At the MACE-MPA-0 (machine-learned potential) level, intermetallic FeGa4Al (I4/mcm) shows a C44 of 33.71 GPa, a VRH Poisson's ratio of 0.252, a vL (polycrystal) of 4.383 km s⁻¹, a S-wave velocity of the polycrystalline material of 2.523 km s⁻¹ and a Debye temperature ΘD from the average sound velocity of 335.6 K.
According to PET-OMat-S (machine-learned potential), intermetallic CeScNi2Bi2 (P-4m2) has a C44 of 32.13 GPa, a VRH Poisson's ratio of 0.274, a vL (polycrystal) of 3.912 km s⁻¹, a S-wave velocity of the polycrystalline material of 2.184 km s⁻¹ and a Debye temperature ΘD from the average sound velocity of 257.1 K.
In experiments on MnS (Fm-3m), the Debye temperature is 299 K (diffraction, divalent-ion scattering factors, X-ray Debye-Waller factors). At the PET-OMat-S (machine-learned potential) level, the manganese sulfide MnS (P42/mnm) (remark: not the ground state) shows a C44 of 13.73 GPa, a VRH Poisson's ratio of 0.350, a vL (polycrystal) of 4.853 km s⁻¹, a S-wave velocity of the polycrystalline material of 2.330 km s⁻¹ and a Debye temperature ΘD from the average sound velocity of 271.8 K.
According to PET-OMat-S (machine-learned potential), the platinum aluminum germanide Pt7AlGe2 (I4/mmm) has a C44 of 67.24 GPa, a VRH Poisson's ratio of 0.358, a vL (polycrystal) of 4.107 km s⁻¹, a S-wave velocity of the polycrystalline material of 1.930 km s⁻¹ and a Debye temperature ΘD from the average sound velocity of 255.3 K.
According to r2SCAN meta-GGA, MnFe4Al3 (P4/mmm) (remark: doubtful: it relaxed to a cell whose proportions differ from the given one's by over 8%) has a C44 of 51.40 GPa, a maximum site-projected spin moment of 3.121 μ_B and an element-resolved orbital moment for the most magnetic element of 0.012 μ_B.
According to MACE-MPA-0 (machine-learned potential), the titanium niobium germanide Ti2Nb2Ge3 (R-3m) (remark: doubtful: it relaxed to a cell whose proportions differ from the given one's by over 8%) has a C44 of 83.39 GPa, a VRH Poisson's ratio of 0.381, a vL (polycrystal) of 4.798 km s⁻¹, a S-wave velocity of the polycrystalline material of 2.107 km s⁻¹ and a Debye temperature ΘD from the average sound velocity of 271.0 K.
At the PET-OMat-S (machine-learned potential) level, Cr5Ge3C (P63/mcm) shows a C44 of 94.58 GPa, a VRH Poisson's ratio of 0.240, a vL (polycrystal) of 6.014 km s⁻¹, a S-wave velocity of the polycrystalline material of 3.519 km s⁻¹ and a Debye temperature ΘD from the average sound velocity of 506.9 K.
According to PET-OMat-S (machine-learned potential), Ti2Mn4Al3 (P-3m1) has a C44 of 65.56 GPa, a VRH Poisson's ratio of 0.281, a vL (polycrystal) of 6.639 km s⁻¹, a S-wave velocity of the polycrystalline material of 3.662 km s⁻¹ and a Debye temperature ΘD from the average sound velocity of 515.4 K.
According to MACE-MPA-0 (machine-learned potential), intermetallic CrAl (P4/nmm) has a C44 of 80.48 GPa, a VRH Poisson's ratio of 0.267, a vL (polycrystal) of 6.916 km s⁻¹, a S-wave velocity of the polycrystalline material of 3.897 km s⁻¹ and a Debye temperature ΘD from the average sound velocity of 546.0 K.
At the PET-MAD-S 1.6 (machine-learned potential) level, K4Na2PBi (P-6m2) (on the lattice of K4Na2AsBi) shows a C44 of 8.90 GPa, a VRH Poisson's ratio of 0.229, a vL (polycrystal) of 3.128 km s⁻¹, a S-wave velocity of the polycrystalline material of 1.855 km s⁻¹ and a Debye temperature ΘD from the average sound velocity of 185.4 K.
At the MACE-MPA-0+D3(BJ) (machine-learned potential) level, BiBr3 (R-3) shows a C44 of 5.64 GPa and a VRH Poisson's ratio of 0.277.
At the PET-MAD-S 1.6+D3(BJ) (machine-learned potential) level, ordered Mg0.25Cd0.25Hg0.5Te (R3m) shows a C44 of 8.55 GPa, a VRH Poisson's ratio of 0.384, a vL (polycrystal) of 2.902 km s⁻¹, a S-wave velocity of the polycrystalline material of 1.260 km s⁻¹ and a Debye temperature ΘD from the average sound velocity of 130.3 K.
At the EAM (force field) level, intermetallic Pt2Ag (I4/mmm) shows a C44 of 57.75 GPa, a VRH Poisson's ratio of 0.371, a vL (polycrystal) of 3.727 km s⁻¹, a S-wave velocity of the polycrystalline material of 1.686 km s⁻¹ and a Debye temperature ΘD from the average sound velocity of 227.8 K.
According to PET-OMAD-S (machine-learned potential), Ge4SnSTe4 (R-3m) has a C44 of 49.71 GPa, a VRH Poisson's ratio of 0.271, a vL (polycrystal) of 3.793 km s⁻¹, a S-wave velocity of the polycrystalline material of 2.126 km s⁻¹ and a Debye temperature ΘD from the average sound velocity of 240.4 K.
According to MACE-MPA-0 (machine-learned potential), TiV5Mo2 (I4/mmm) has a C44 of 13.50 GPa, a VRH Poisson's ratio of 0.425, a vL (polycrystal) of 5.633 km s⁻¹, a S-wave velocity of the polycrystalline material of 2.029 km s⁻¹ and a Debye temperature ΘD from the average sound velocity of 282.5 K.
At the PET-OMat-S (machine-learned potential) level, intermetallic Hf4Fe2IrRh (P4/mmm) shows a C44 of 60.15 GPa, a VRH Poisson's ratio of 0.351, a vL (polycrystal) of 4.215 km s⁻¹, a S-wave velocity of the polycrystalline material of 2.021 km s⁻¹ and a Debye temperature ΘD from the average sound velocity of 264.7 K.
At the SevenNet-l3i5 (machine-learned potential) level, the iron gallium silicide Fe6GaSi (P-6m2) shows a C44 of 45.51 GPa, a VRH Poisson's ratio of 0.318, a vL (polycrystal) of 5.105 km s⁻¹, a S-wave velocity of the polycrystalline material of 2.639 km s⁻¹ and a Debye temperature ΘD from the average sound velocity of 388.3 K.
According to PET-MAD-S 1.6 (machine-learned potential), the lead mercury selenide Pb4HgSe5 (I4/mmm) has a C44 of 13.49 GPa and a VRH Poisson's ratio of 0.308.
At the DFT (PBEsol) level, LiMgPtBi (F-43m) (on the lattice of LiMgPtSb) shows a C44 of 50.35 GPa, a VRH Poisson's ratio of 0.381, a vL (polycrystal) of 3.804 km s⁻¹, a S-wave velocity of the polycrystalline material of 1.667 km s⁻¹ and a Debye temperature ΘD from the average sound velocity of 218.6 K.
According to SevenNet-0 (machine-learned potential), Mo3NbCN3 (P3m1) has a C44 of 92.76 GPa, a VRH Poisson's ratio of 0.353, a vL (polycrystal) of 7.357 km s⁻¹, a S-wave velocity of the polycrystalline material of 3.505 km s⁻¹ and a Debye temperature ΘD from the average sound velocity of 532.8 K.
According to MACE-MPA-0 (machine-learned potential), HfSrN2O8 (P-3) has a C44 of 10.95 GPa, a VRH Poisson's ratio of 0.331, a vL (polycrystal) of 4.131 km s⁻¹, a S-wave velocity of the polycrystalline material of 2.077 km s⁻¹ and a Debye temperature ΘD from the average sound velocity of 302.3 K.
At the r2SCAN meta-GGA level, the iron cobalt aluminum carbide Fe2CoAlC (P4/mmm) (remark: doubtful) shows a C44 of 48.61 GPa, an element-resolved orbital moment for the most magnetic element of 0.036 μ_B, a VRH Poisson's ratio of 0.315, a vL (polycrystal) of 6.761 km s⁻¹, a S-wave velocity of the polycrystalline material of 3.513 km s⁻¹ and a Debye temperature ΘD from the average sound velocity of 529.8 K.
At the SevenNet-l3i5 (machine-learned potential) level, intermetallic SrScNi2Ga2 (P-3m1) (on the lattice of SrScPt2Ga2) (remark: doubtful: a control may not isolate what it is meant to, or may not be quite as described) shows a C44 of 8.16 GPa.
At the HSE06 hybrid DFT level, HfPdAgAl (F-43m) shows a C44 of 56.71 GPa and a VRH Poisson's ratio of 0.402.
According to r2SCAN meta-GGA, intermetallic VNbFe4 (F-43m) (on the lattice of VReFe4) (remark: doubtful: the cells may be in different spin or electronic states, so their differences needn't come from the stated change) has a C44 of 120.4 GPa and a maximum site-projected spin moment of 2.288 μ_B.
At the PET-OMat-S (machine-learned potential) level, the sodium chromium telluride NaCrTe2 (P-3m1) shows a C44 of 18.66 GPa, a VRH Poisson's ratio of 0.258, a vL (polycrystal) of 3.539 km s⁻¹, a S-wave velocity of the polycrystalline material of 2.020 km s⁻¹ and a Debye temperature ΘD from the average sound velocity of 224.2 K.
At the N12 level, KBaBi (P-62m) shows a C44 of 12.53 GPa, a VRH Poisson's ratio of 0.259, a vL (polycrystal) of 2.569 km s⁻¹, a S-wave velocity of the polycrystalline material of 1.466 km s⁻¹ and a Debye temperature ΘD from the average sound velocity of 138.5 K.
According to PET-OMat-S (machine-learned potential), the yttrium cobalt nickel silicide Y2CoNi4Si3 (P-4m2) has a C44 of 69.42 GPa, a VRH Poisson's ratio of 0.331, a vL (polycrystal) of 5.723 km s⁻¹, a S-wave velocity of the polycrystalline material of 2.874 km s⁻¹ and a Debye temperature ΘD from the average sound velocity of 391.1 K.
At the SevenNet-0 (machine-learned potential) level, intermetallic TiCrIr6 (P-6m2) shows a C44 of 58.74 GPa, a VRH Poisson's ratio of 0.393, a vL (polycrystal) of 4.519 km s⁻¹, a S-wave velocity of the polycrystalline material of 1.901 km s⁻¹ and a Debye temperature ΘD from the average sound velocity of 263.9 K.
According to PET-OMat-S (machine-learned potential), the strontium yttrium iron oxide SrYFe2O5 (P4/mmm) has a C44 of 45.12 GPa, a VRH Poisson's ratio of 0.297, a vL (polycrystal) of 6.056 km s⁻¹, a S-wave velocity of the polycrystalline material of 3.257 km s⁻¹ and a Debye temperature ΘD from the average sound velocity of 462.0 K.
At the MACE-MPA-0 (machine-learned potential) level, Ti3IrPt2Si3 (P3m1) shows a C44 of 27.02 GPa, a VRH Poisson's ratio of 0.387, a vL (polycrystal) of 4.584 km s⁻¹, a S-wave velocity of the polycrystalline material of 1.970 km s⁻¹ and a Debye temperature ΘD from the average sound velocity of 256.4 K.
At the MACE-MPA-0 (machine-learned potential) level, the rubidium zinc phosphide RbZn4P3 (R-3m) shows a C44 of 18.27 GPa, a VRH Poisson's ratio of 0.289, a vL (polycrystal) of 4.196 km s⁻¹, a S-wave velocity of the polycrystalline material of 2.287 km s⁻¹ and a Debye temperature ΘD from the average sound velocity of 273.8 K.